Simulation summary

1. Hg6PbZnSe8 in Pm: PBEsol+D3(BJ) (remark: doubtful: the gap is so narrow that the bands may be crossed or inverted) calculated band gap 0.1 eV
2. NiTiY in Pnma, same cell size and shape as ScTiNi: HSE12s calculated band gap 0.0 eV
3. InSeBr in P21/m: PBEsol+D3(BJ) calculated band gap 1.2 eV
4. TiTa2SiC4 in P3m1, ordered P3m1 structure with 20% unlike-atom pairs: HSEsol calculated band gap 0.0 eV
5. SnNi5Mg in P4/mmm, same cell size and shape as MgPd5Sn: r2SCAN meta-GGA calculated band gap 0.0 eV
6. Y4Hf3Ti3O18 in Cm: DFT (PBEsol) calculated band gap 2.5 eV
7. Y3In5 in Cmmm: r2SCAN+SOC calculated band gap 0.0 eV
8. MgTaCo2 in Fm-3m, on the lattice of MgTaIr2: HSE06 hybrid DFT calculated band gap 0.0 eV
9. PtSnS3Te in P3m1: r2SCAN+rVV10 calculated band gap 0.0 eV
10. SrPb4Te2Se3 in Cm, on the lattice of CaPb4Te2Se3: HSE06 hybrid DFT calculated band gap 1.5 eV
11. Ni2AgS4 in Fd-3m: PBEsol+DMFT calculated band gap 0.0 eV
12. beta-MoSi2, uniaxial strain ε = -1.5% along [11-20]: r2SCAN meta-GGA calculated band gap 0.1 eV
13. Sn4SSe6Te in P3m1, ε = +4.5% along [11-20], all other strain components zero: HISS calculated band gap 0.0 eV
14. Zn2Mg4STe5 in P3m1: TM calculated band gap 0.0 eV
15. Bi2O3 in P-421c, (001) plane strained biaxially by +1%: HSE06 hybrid DFT calculated band gap 2.7 eV [experiment: unstrained Bi2O3 (β, P-421c): band gap 2.58 eV (indirect)]
16. Pd2RhFe in P4/mmm, uud state: r2SCAN meta-GGA calculated band gap 0.0 eV
17. orthorhombic tridymite (SiO2) in C2221: PBEsol+D3 calculated band gap 5.8 eV [experiment: SiO2 (α-quartz, P3121): band gap 8.9 eV]
18. InAu2AsSe4 in I-4: HSE12s calculated band gap 0.9 eV
19. MgCd5Se4Te2 in P3m1, uniaxial strain ε = +1.6% along [11-20]: PBE0 calculated band gap 1.7 eV
20. Zn2SiO4 in I-42d: r2SCANh calculated band gap 4.3 eV [experiment: Zn2SiO4 (willemite, R-3): band gap 5.4 eV]
21. MnZr2S4 in Fd-3m, moments aligned ferromagnetically: HSEsol calculated band gap 0.0 eV
22. In2YbO4 in C2/m, under +4.5% shear between [0001] and [1-100]: RS-DDH (remark: 4f levels left out) calculated band gap 2.2 eV
23. Ag2SiS3 in P21/c, uniaxial strain ε = +2% along [010]: ωB97X calculated band gap 7.3 eV
24. Al6Nb in C2/m, uniaxial strain ε = -1.6% along [001]: HSE06 hybrid DFT calculated band gap 0.0 eV
25. In2Cu2Hf2Se5S in Pm: GLLB-SC calculated band gap 0.9 eV
26. TaNb3N4 in C2/c: SCAN calculated band gap 0.0 eV
27. Al2NP in R3m: LC-ωPBE calculated band gap 5.3 eV
28. SrBaNH in Cm, (010)-plane biaxial strain: +2%, cell clamped out of plane: r2SCAN meta-GGA calculated band gap 2.2 eV
29. Sr6AlGaO2 in P4/mmm, P4/mmm order with 33% unlike pairs: r2SCAN meta-GGA calculated band gap 0.0 eV
30. SiH4 in C2/c: HSE06+D3 calculated band gap 7.5 eV
31. CrCdKBr6 in P312, (0001) plane strained biaxially by +0.5%: PBEsol+DMFT calculated band gap 1.8 eV
32. Ge3Si3N8 in R3: HSE06 hybrid DFT calculated band gap 4.7 eV